Within HSE06 on r²SCAN geometries, an O atom (of a hydroxyl; neighbours Ga at 1.96 Å (which has 5 O), Zn at 2.07 Å (5 O), In at 2.55 Å (5 O); H at 1.000 Å; 1.0 Å from the defect) at interstitial H (charge -1; as a hydroxyl; nearest metals Ga at 2.6 Å, Zn at 2.6 Å, Zn at 2.8 Å, In at 2.9 Å and In at 3.1 Å) in amorphous InGaZnO4 (remark: such values missed their lab check; a learned potential made the glass; metals trap two of the electrons, and in HSE06 such forms are almost never as stable as charge +1) is found to have an electric quadrupole coupling constant C_Q of the O-17 nucleus of -4.29 MHz and an asymmetry η_Q of the quadrupole coupling tensor of 0.70.